DFT results

According to HSE06, the (11-20) surface of NiO3Pt (R-3) (10.3 Å thick film) (remark: not the ground state; doubtful) has an IP of 7.0 eV.

According to HISS, the (11-20) surface of Pb5Se2Te3 (R-3m) (8.9 Å thick film) has an IP of 5.2 eV.

At the LDA level, the (10-10) surface of AcHO (R-3m) (4.8 Å thick film) shows an IP of 3.9 eV.

At the HLE17 level, the (11-20) surface of BN2Sc (P3m1) (9.1 Å thick film) shows an IP of 3.5 eV.

According to HSE03, the (100) surface of CaAl2Te4 (P4/nbm) (4.0 Å film) has an IP of 5.9 eV.

At the LDA level, the (11-20) surface of Mg2STe4Zn3 (R3m) (8.6 Å thick film) shows an IP of 5.5 eV.

At the r²SCAN level, Se substituting for S (site 1 of 3) in a sheet of InAlS3 (1 in 24) shows an IP of 7.1 eV.

According to PBEsol+D3(BJ), the (0001) surface of Bi2S3 (R-3c) (12.4 Å thick film) has an IP of 4.8 eV.

According to revTPSS, the (11-20) surface of BCLi (P63/mmc) (4.1 Å thick film) has an IP of 3.8 eV.

At the r²SCAN level, the (10-10) surface of AlAs3Ga2 (P31m) (12.0 Å thick film) shows an IP of 5.4 eV.

According to LDA, the (11-20) surface of CsMgTlCl6 (P312) (9.9 Å film) has an IP of 7.0 eV.

At the SCAN+rVV10 level, a sheet of Cl6HgPt (C2/m) (2 ML) shows an IP of 7.0 eV.

According to LDA, a sheet of S2SeTeW2 (Cm) (2 ML) (remark: doubtful) has an IP of 6.0 eV.

According to r2SCAN+rVV10, the (100) surface of perovskite CoF3Na (5.6 Å thick film) (remark: not the ground state) has an IP of 5.1 eV.

At the GGA-PBEsol level, the (010) surface of MgS4Zn3 (Cm) (9.6 Å thick film) shows an IP of 6.2 eV.

According to rVV10, a sheet of GaInSSe (P3m1) (2 ML) (remark: doubtful) has an IP of 6.0 eV.